DFT results

triclinic Mg$_4$HfN$_4$ (space group P$\bar{1}$) by r2SCAN meta-GGA => bulk modulus 118 GPa
tetragonal Cu$_3$Au$_5$ (space group P4/mmm) by r2SCAN meta-GGA => bulk modulus 155 GPa
tetragonal LaHfPt (space group I4/mmm) by r2SCAN meta-GGA => bulk modulus 96 GPa
AgI (space group F-43m) by r²SCAN+rVV10 => bulk modulus 32 GPa [experimental value: bulk modulus 24.3 GPa (cubic ZnS type, mean cation polyhedral modulus, equals crystal's by symmetry)]
rhombohedral ordered W$_{0.125}$Mo$_{0.875}$ (space group R$\bar{3}$m) by r2SCAN meta-GGA => bulk modulus 278 GPa
monoclinic Ba$_2$YCoO$_5$ (space group P2$_1$/c) by r2SCAN meta-GGA => bulk modulus 88 GPa
rhombohedral Bi$_2$TeBr (space group R$\bar{3}$m) by r²SCAN+rVV10 => bulk modulus 23 GPa
tetragonal NaSr$_9$Fe$_5$Mo$_5$O$_{30}$ (space group I$\bar{4}$) by r²SCAN+U => bulk modulus 142 GPa
tetragonal BaTa$_4$O$_6$ (space group P4/mmm) by r2SCAN meta-GGA => bulk modulus 220 GPa
Ti4AgN2 (space group Cmcm) by r2SCAN meta-GGA => bulk modulus 192 GPa
orthorhombic La$_3$Pd$_2$Cu$_3$ (space group Cmcm) by r²SCAN+rVV10 => bulk modulus 64 GPa
orthorhombic ZnScCrS$_4$ (space group Imma) by r2SCAN meta-GGA => bulk modulus 87 GPa
hexagonal Ta$_2$MoS$_6$ (space group P6$_3$/m) by r²SCAN+rVV10 => bulk modulus 54 GPa
hexagonal Hf$_5$ZrN$_6$ (space group P6$_3$/mmc) by r2SCAN meta-GGA => bulk modulus 270 GPa
rhombohedral CdAlAsSe (space group R3m) by r2SCAN meta-GGA => bulk modulus 63 GPa
monoclinic MgZn$_2$Se$_3$ (space group Cc) by r²SCAN+rVV10 => bulk modulus 61 GPa